Ge(100)-(2×1) with one SH and one H coadsorbed on each dimer in a non-alternating arrangement along the row, Cl atom (in Cl3Hf; bonded to Hf; Cl-Hf 2.30 Å) of the adsorbed product of the step S-H* + HfCl4 → S-HfCl3* + HCl, adsorbed at an areal density of 0.78/nm² by PBEsol ΔSCF on r²SCAN+rVV10 geometries (remark: not checked against measurements; the product may have lower forms) -> ΔBE(Cl 2p3/2) vs. Cl bonded to Hf in HfCl4(g) -1.81 eV
pristine monoclinic HfO2(-111), Cl atom (bonded to 2 Hf of the surface) of reacted WCl6 (split into Cl5W (on Hf and O) and Cl (on Hf)), adsorbed at an areal density of 0.76/nm² by HSE06 ΔSCF on r²SCAN+rVV10 geometries (remark: not checked against measurements; other products may be lower) -> ΔBE(Cl 2p3/2) vs. Cl bonded to W in WCl6(g) -1.95 eV
(101) face of alpha-cristobalite (SiO2) bearing 4.9 OCH3 groups per square nanometer, Cl atom (bonded to C of the surface) of reacted SiCl4 (split into Cl3Si (on O) and CH3Cl (with CH3 from the slab, with no bond to the surface)), adsorbed at an areal density of 0.61/nm² by PBEsol ΔSCF on r²SCAN+rVV10 geometries (remark: not checked against measurements; other products may be lower) -> ΔBE(Cl 2p3/2) vs. Cl bonded to Si in SiCl4(g) -2.10 eV
bare (10-10) facet of hexagonal wurtzite ZnO, Cl atom (in BCl2; bonded to B, and to Zn of the surface) of reacted BCl3 (split into BCl2 (on O and Zn) and Cl (on Zn)), adsorbed at an areal density of 0.75/nm² by r²SCAN ΔSCF on r²SCAN+rVV10 geometries (remark: not checked against measurements; other products may be lower) -> ΔBE(Cl 2p3/2) vs. Cl bonded to B in BCl3(g) -0.87 eV, ΔBE_initial(Cl 2p3/2) vs. Cl bonded to B in BCl3(g) 0.68 eV, final-state effect on the Cl 2p3/2 core-electron binding energy shift from Cl bonded to B in gaseous BCl3 -1.55 eV
Ru(0001) surface with a monolayer of hydrogen adsorbed at fcc hollow sites, Cl atom (bonded to Al; one of 2 alike) of intact adsorbed AlMeCl2, adsorbed at an areal density of 0.99/nm² by r²SCAN ΔSCF on r²SCAN+rVV10 geometries (remark: not checked against measurements) -> core-level Cl 2p3/2 binding-energy shift (relative to Cl bonded to Al in gaseous AlMeCl2, after adding the adsorbate-free surface's work function) -2.89 eV, initial-state part of the Cl 2p3/2 shift (relative to Cl bonded to Al in gaseous AlMeCl2, after adding the adsorbate-free surface's work function) -0.90 eV, final-state (screening) part of the Cl 2p3/2 shift (relative to Cl bonded to Al in gaseous AlMeCl2, after adding the adsorbate-free surface's work function) -1.99 eV
β-Si3N4 (0001) with surface densities of 6.0 nm⁻² for NH2 and 6.0 nm⁻² for NH, Cl atom (in Cl4Ta; bonded to Ta; one of 4 alike) of the adsorbed product of the step N-H* + TaCl5 → N-TaCl4* + HCl, adsorbed at an areal density of 0.67/nm² by HSE06 ΔSCF on r²SCAN+rVV10 geometries (remark: not checked against measurements; the product may have lower forms) -> Cl 2p3/2 chemical shift referenced to gas-phase TaCl5, mean of 5 Cl bonded to Ta -3.60 eV
bare Co(0001), Cl atom (in Cl3Ti; bonded to Ti, and to Co of the surface; one of 3 alike) of the adsorbed product of the step TiCl4 → TiCl3* + Cl*, coverage 1.19 per nm² by RPBE ΔSCF on r²SCAN+rVV10 geometries (remark: not checked against measurements; the product may have lower forms) -> ΔBE(Cl 2p3/2) vs. Cl bonded to Ti in TiCl4(g) (adsorbate-free surface work function Φ added) -2.41 eV
AlN(10-10), with one NH2 on each top Al and one H on each top N, Cl atom (in Cl3Ti; bonded to Ti; accepting 2 H bonds from N; one of 2 alike) of the adsorbed product of the step N-H* + TiCl4 → N-TiCl3* + HCl, coverage 1.08 per nm² by PBEsol ΔSCF on r²SCAN+rVV10 geometries (remark: not checked against measurements; the product may have lower forms) -> ΔBE(Cl 2p3/2) vs. Cl bonded to Ti in TiCl4(g) -3.89 eV
adsorbate-free (111) surface of CoSi2 with Si/Co/Si as its top three atomic layers, Cl atom (bonded to Si and Co of the surface) of reacted MoOCl4 (split into Cl2MoO (on Co and Si), Cl (on Si) and Cl (on Co and Si)), adsorbed at an areal density of 0.91/nm² by PBEsol ΔSCF on r²SCAN+rVV10 geometries (remark: not checked against measurements; other products may be lower) -> ΔBE(Cl 2p3/2) vs. Cl bonded to Mo in MoOCl4(g) (adsorbate-free surface work function Φ added) -1.70 eV
bare Cu(110) surface, Cl atom (in Cl4Mo; bonded to Mo, and to Cu of the surface; one of 2 alike) of the adsorbed product of the step MoCl5 → MoCl4* + Cl*, adsorbed at an areal density of 0.93/nm² by PBEsol ΔSCF on r²SCAN+rVV10 geometries (remark: not checked against measurements; the product may have lower forms) -> ΔBE(Cl 2p3/2) vs. Cl bonded to H in HCl(g) (adsorbate-free surface work function Φ added) -4.26 eV
hydroxylated bixbyite Y2O3(111), with 3.1 bridging OH per nm², Cl atom (bonded to 2 Y of the surface) of reacted MoO2Cl2 (split into ClMoO2 (on O and Y) and Cl (on Y)), coverage 0.52 per nm² by PBEsol ΔSCF on r²SCAN+rVV10 geometries (remark: not checked against measurements; other products may be lower) -> ΔBE(Cl 2p3/2) vs. Cl bonded to Mo in MoO2Cl2(g) -4.66 eV
bixbyite In2O3 exposing an adsorbate-free (111) plane, Cl atom (bonded to 2 In of the surface) of reacted HCl (split into Cl (on In) and H (on O)), adsorbed at an areal density of 0.56/nm² by r²SCAN ΔSCF on r²SCAN+rVV10 geometries (remark: not checked against measurements; other products may be lower) -> ΔBE(Cl 2p3/2) vs. Cl bonded to H in HCl(g) -3.84 eV, ΔBE_initial(Cl 2p3/2) vs. Cl bonded to H in HCl(g) -0.88 eV, final-state effect on the Cl 2p3/2 core-electron binding energy shift from Cl bonded to H in gaseous HCl -2.96 eV